Simulation summary

| crystal | space group | functional | bulk modulus K [GPa] | experimental value |
|---|---|---|---|---|
| NaCl-type GaP | - | GGA-PBE | 88 | GaP (zincblende, F-43m): bulk modulus = 90 GPa (300 K) |
| Au | - | GGA-PBEsol | 176 | bulk modulus = 167 GPa |
| KTlCl2 | P-3m1, trigonal | GGA-PBEsol | 21 | - |
| Hg3Zn3SeTe5 | P3m1 | Stillinger-Weber (force field) | 49 | - |
| Fe2CoPd2Ni3 | C2/m, monoclinic | SevenNet-0 (machine-learned potential) | 120 | - |
| VCoSi | F-43m, cubic | AM05 | 204 | - |
| LiAlTe2 | R-3m | GGA-PBE | 37 | - |
| perovskite KMgF3 | Pm-3m, cubic | SevenNet-l3i5 (machine-learned potential) | 66 | bulk modulus = 75.1 GPa (adiabatic) |